Computed values

Compound & Space group & Case & Functional & Remark & Result \\
\hline
isolated Fe adatom at the B-type step (triangular microfacet) on Pd(111) & - & - & transition-state theory on r2SCAN+rVV10 with PBEsol's prefactor & this method missed its lab check on barriers; the adatom is metastable, as it's lower once it enters or rearranges the surface; the slab's magnetism may be an artefact; only a scale, as the barrier is under 3 kT & adatom jump rate per path on the terrace at 250 °C 1.8e+11 s⁻¹; adatom jump rate per path on the terrace at 400 °C 3.3e+11 s⁻¹ \\
bond scission in Zr(CH$_3$O)(CH$_3$)* to give Zr(CH$_3$O)* and CH$_3$* on ZrSi$_2$(021) with Si termination (axis convention c < a < b) & - & - & RPBE//rev-vdW-DF2 & this method puts whole depositions too far uphill & surface reaction energy ΔE, each adsorbate in its own cell -0.85 eV \\
baddeleyite (zirconium oxide) & - & C substitutional on O adjacent to a Ti substitutional on Zr (CO–TiZr), charge -2, on the O site with 4 Zr at 2.15 to 2.27 Å, atom: Ti with 1 C at 1.90 Å and 6 O at 1.98 to 2.56 Å, part of the defect & HSE06 ΔSCF on r2SCAN geometries & such values missed their lab check, which had only other elements & Ti 2p core-level shift with respect to Ti_Zr in the 0 charge state -2.42 eV \\
splitting of surface-bound HI into hydrogen and iodine adatoms on the (0001) face of ruthenium already carrying 6.9 CH$_3$ per square nanometer & - & surface cell area 1.02 nm² & harmonic transition-state theory on rev-vdW-DF2 & this method missed its lab check on clean surfaces' barriers; the saddle has no imaginary mode on a rigid slab; the saddle is mainly another motion than the bond's breaking & log10(k$_f$/s⁻¹) at 200 °C 8.8; log10(k$_f$/s⁻¹) at 300 °C 9.3; log10(k$_f$/s⁻¹) at 400 °C 9.5; log10 of the reverse rate coefficient in s⁻¹ per surface site at 300 °C, for unit coverages of the reacting species -7.8 \\
reaction N2H4* → 2 NH2* on Ir(211) precovered with 1.6 (MeCp) per nm² & - & surface cell area 1.82 nm² & r2SCAN+rVV10//rev-vdW-DF2 & not checked against measurements & surface reaction energy ΔE, each adsorbate in its own cell -2.64 eV \\
Al adatom on free-standing monolayer SnS (puckered) & - & - & r2SCAN+rVV10 & the same atoms are lower as another defect; an unsure charge correction; such values missed their lab check & (2−/−) level relative to the valence band maximum 2.23 eV; (2−/−) level's depth below the conduction band minimum -0.36 eV; ε(-1/-2) − E$_{vac}$ -2.72 eV \\
beta-gallia & - & Fe substitutional on Ga adjacent to a Mg substitutional on Ga (FeGa–MgGa), charge +1, spin 3/2, on the Ga site with 6 O at a mean 2.00 Å and the Ga site with 6 O at a mean 2.00 Å, about C1 symmetry, nucleus: Ga with 6 O at 1.92 to 2.12 Å, 3.09 Å from the atom with the most spin & DFT-HSE06 & the ground state is unsure; the isotropic part lacks core polarization & smallest-magnitude principal value of the ⁶⁹Ga hyperfine tensor 7.00 MHz; intermediate-magnitude principal value of the ⁶⁹Ga hyperfine tensor 7.40 MHz; largest-magnitude principal value of the ⁶⁹Ga hyperfine tensor 10.3 MHz \\
(2×1)-reconstructed Si$_{0.5}$Ge$_{0.5}$(001) surface terminated with hydrogen except at the reaction site & - & band of the umbrella of GeH3 bonded to Si (2 modes per cell) at the reacting site after the step Ge2H6(g) → GeH3* + GeH3* (at the two atoms of one dimer (bare Si and bare Si)), cell area 2.5 nm² & rev-vdW-DF2 & not checked against measurements; the product may have lower forms & infrared intensity per cell for polarization perpendicular to the surface 150 km/mol \\
Si$_2$H$_6$* → SiH$_3$SiH$_2$* + H* on Si-terminated IrSi(011) (b < a < c) with 5.1 F nm⁻² preadsorbed & - & surface cell area 1.57 nm² & optB88-vdW//rev-vdW-DF2 & the same calculation in rev-vdW-DF2 missed its lab check on clean surfaces' barriers; the clean surface's value is doubtful & difference in gas-referenced transition-state energy between the covered and clean surfaces (covered − clean) -0.58 eV \\
one Na atom on free-standing pristine monolayer 1H-WSe2, at 2% biaxial tension & - & - & r2SCAN+rVV10 & this method missed its lab check & E$_{bind}$ at the most favourable binding site, free-atom reference, positive when bound 1.10 eV; penetration transition-state energy vs. free atom 3.93 eV; energy at the most stable site relative to bulk Na 0.03 eV; saddle-point energy for Na permeation through the sheet, relative to bulk Na 5.06 eV \\
bilayer of HfSSe (S-Hf-Se from the bottom) on HfSSe (Se-Hf-S from the bottom) sliding from AcB CaB to AcB AbC stacking & - & stacking sequence read from the bottom up, capital letters denote anions & rev-vdW-DF2 & not checked against measurements; sensitive to the choice of valence shells & interlayer adhesion energy 17.59 meV/Å²; energy barrier for interlayer sliding 11.98 meV per unit cell; sliding barrier per area ΔE/A 1.024 meV/Å²; τ$_{max}$ for interlayer sliding 242 MPa \\
amorphous In-Ga oxide (In:Ga = 3:1) & - & In atom (bonded to 5 O at 2.02 to 2.24 Å), defect-free, quenched sample 6 & r2SCAN with semicore states & such values missed their lab check, which had only other elements; a learned potential made the glass & ¹¹⁵In NMR quadrupolar coupling parameter C_Q 346 MHz \\
GaAlAs$_2$ (P-4m2) with a substitutional C concentration of 3.4×10²⁰/cm³ (1.56% of As lattice sites) & - & ordered-alloy model without spin-orbit coupling, periodic arrangement of neutral dopant atoms, undoped bulk r2SCAN cell dimensions & LAK on r2SCAN geometries & not checked against measurements & E$_V$(doped) − E$_V$(undoped) with the host cores aligned 0.028 eV; unfolded weight at the valence band edge E$_v$ 99 %; projection of the VBM state onto C 1.0 %; shift of the conduction band minimum on doping, referenced to the host atomic cores 0.003 eV; conduction-band-edge spectral weight after doping 98 %; C share of the CB edge 1.1 % \\
clean monoclinic HfO$_2$(001) surface & - & C atom (bonded to F and 2 C, and to Hf of the surface) of intact adsorbed hexafluorobutadiene, adsorption density 0.95 nm⁻² & r2SCAN on r2SCAN+rVV10 geometries & the surface is metastable, as it has a lower form; at best metastable, as a reacted form is lower; a bond of the surface opens & ground-state Bader charge of C 0.28 e; final-state Bader charge of C, including the core-hole charge -0.54 e; extra electrons in the adsorbate's Bader volumes with the core hole relative to the ground state (overestimate of charge transfer) 0.28 \\
interstitial H in amorphous In-Y oxide (In:Y = 5:1) & - & - & DFT-r2SCAN & a learned potential made the glass; not checked against measurements; in r2SCAN it would probably ionise first at some sites & standard deviation among sites of the lowest barrier to a single H jump between cations, q = -1 0.33 eV \\
the second transition state in the aqueous oxidation of the Si-Si bond of Si(OH)-Si at a corner of a ten-atom cage cut from silicon and capped with H, as on a (111) face (a cluster model of silicon) by H2O2 with HF & - & 3 further explicit waters, etchant at 1 mol/L, its parts already together, multistep oxidation; at this point: Si-O forms, Si-Si breaks, O-O breaks and 3 H transfers & B3LYP-D4/C-PCM & - & Si-Si bond distance (bond to the leaving group) 2.523 angstrom; imaginary frequency magnitude 415 1/cm \\
o-Hf$_{0.5}$Zr$_{0.5}$O$_2$ (Pca2_1) anion-doped with S on 6.25% of the anion sublattice & - & σ = 0, Hf$_{16}$Zr$_{16}$O$_{60}$S$_4$ SQS (one configuration), homogeneous P reversal through Pbcm, O anions traversing the metal planes & DFT-r2SCAN & not checked against measurements & energy barrier for polarization reversal 73.2 meV per formula unit; total energy change on polarization reversal with the dopant configuration frozen 2.0 meV per formula unit; spontaneous polarisation along c, taken as half the switched charge 54.8 μC/cm² \\
GeO$_2$ with an amorphous structure & - & reaction Ge-O + HBr → Ge-Br + H-O of one molecule with one Ge-O bond, at a typical Ge–O–Ge linkage of 116°, breaking bond 1.76 Å, target Ge bonded to 4 O, leaving O to 2 Ge & r2SCAN+rVV10 & a learned potential made the glass; the attacked bond doesn't fully break & ZPE correction to the reaction energy (from the gas-phase molecule and pristine glass) 0.16 eV \\
a bilayer of GaSe-type GaInS2 (S-In-Ga-S from the bottom) on SnSe2 in AbC AccA stacking & - & sites lettered from the bottom, anions in capitals, strained to a common lattice & DFT (LDA) & not checked against measurements & vdW gap d$_{vdW}$ (atomic plane to atomic plane) 2.915 angstrom; Δφ (electrostatic potential in vacuum, above minus below) 317.3 mV; interlayer shear mode frequency in the rigid-layer approximation 15.3 1/cm; rigid-layer compressional mode frequency 29.2 1/cm \\
a free-standing (101) film of 6 cation layers cut from tetragonal (P42/nmc) Hf0.5Zr0.5O2 & - & indexed on a 3.6 × 3.6 × 5.2 Å cell, Hf and Zr in alternate planes, with 2 H2O taken up on each face, doped with 1 Sr for Hf and 1 O vacancy per 45 Å² cell, dopants in the second cation layer at the face with the higher vacuum level before doping & PBEsol on r2SCAN+rVV10 geometries & not checked against measurements; includes a lasting rearrangement of the host; sensitive to the arrangement of H & vacuum-level step of the doped film minus that of the undoped film (each as the originally higher-level face minus the other) -1.39 eV \\
α-trisilicon tetranitride & - & Gd substitutional on Si (GdSi), Wyckoff position 6c, coordinated by 4 N at an average distance of 1.74 Å & DFT-HSE06 & - & minimum Gd–N interatomic distance in charge state -3 2.14 angstrom; off-centre displacement of the Gd atom at charge -3 0.36 angstrom \\
borophosphosilicate glass (Si$_{28}$B$_6$P$_4$O$_{75}$, B:P:Si = 3:2:14) & - & reaction Si-O + H2S → Si-SH + H-O of one molecule with one Si-O bond, at one typical 1.62 Å bond of the attacked SiO4 unit, leaving O shared by 2 Si with a bond angle of 136°, transition-state values & r2SCAN+rVV10 & the glass is a bond-switching model & net atomic charge on the attacked Si (Bader) 3.16 e; Bader charge on the leaving O atom -1.50 e; Bader charge of the molecule-derived S -0.70 e; transferred-H Bader charge 0.42 e \\
the product complex of the gas-phase ligand exchange Mo(CH3)2F4 + Al(CH3)3 → Mo(CH3)3F3 + Al(CH3)2F & - & singlet & ωB97X-D3(BJ) & - & relative entropy at 298 K and 1 bar (vs. separated reactants) -201.1 J/(mol K); bond length d_F–Al of the additional bond between the two reacting species 1.80 angstrom; Mayer bond index of the additional F–Al bond joining the two reactants 0.58; overall charge on the first reactant's atoms by Hirshfeld (stockholder) partitioning 0.01 e \\
rhodium monosilicide (RhSi) & Pnma & La diffusing by the vacancy mechanism, substitutional on the Si site, paired with a Si vacancy, b < a < c setting & RPBE on r2SCAN geometries & not checked against measurements; activation energies built on it missed their lab check & migration barrier E$_m$ (∥ [010]) 2.00 eV; upper limit on the migration energy for diffusion in all three dimensions 2.58 eV; peak energy of the highest impurity–vacancy exchange step, measured from the most strongly bound impurity–vacancy pair 2.00 eV \\